DFT results

Zn2MgSSeTe [P1, no. 1] was studied in r²SCANh, where its calculated bandgap energy equals 2.38 eV.
Within HSE06, PtSrBaBr [P2_1/m, no. 11] is found to have a calculated bandgap energy of 0.00 eV.